DFT results

formula, symmetry, system, experiment, theory, remark, result
ilmenite-type ZnTiO3, R-3, -, "static permittivity 21 (ceramic, microwave frequency)", r²SCAN, -, static dielectric constant κ 24.4
monoclinic ordered W0.5Mo0.5Pt, #6, -, -, PET-MAD-S 1.6 (machine-learned potential), -, V/N 15.3 Å^3/atom
K4BePAs, R3m, +3.38% shear strain between [1-100] and [0001], -, PET-MAD-S 1.6 (machine-learned potential), -, E_strained − E_unstrained 0.565 meV atom⁻¹; shear stress τ 0.162 GPa
orthorhombic ordered Ta0.5Nb0.5Mo, #35, -, -, MACE-MPA-0 (machine-learned potential), without LO-TO splitting, ω_max(Γ) 230 1/cm
tetragonal Ba3Hf2O9Sn, #123, -, -, r²SCAN, -, theoretical Eg^dir 3.588 eV
tetragonal ordered In0.25Ga0.25Al0.5N, #111, -2% uniaxial strain along [100], -, HSE06@PBE, -, theoretical energy band gap 2.89 eV
tetragonal ordered Hf0.75Ti0.25O2, #115, at 12 GPa, -, GGA-PBE, -, average electron effective mass 1.27 m_0
tetragonal ordered Hf0.5Zr0.25Ti0.25O2, #111, -, -, GGA-PBEsol, doubtful, average electron effective mass 1.90 m_0
HfMoN2, P-6m2, -, -, r²SCAN, -, density of states within about 0.2 eV of the Fermi energy 0.563 states/eV per atom; average Fermi velocity 2.830 10⁵ m/s
trigonal ordered Cd0.5Zn0.5S, #156, -, -, GGA-PBEsol, -, static dielectric constant κ 9.4
trigonal AlN3Sc2, #164, -, -, GGA-PBE, -, V/N 10.5 Å^3/atom
orthorhombic ordered Sn0.25Ge0.5Si0.25O2, #47, "+2% uniaxial strain along [010], other dimensions held", -, GGA-PBE, -, "mh* (harmonic average over directions) 1.550 m_0; E_strained − E_unstrained 5.002 meV atom⁻¹; uniaxial stress (+ tensile, − compressive) 8.261 GPa"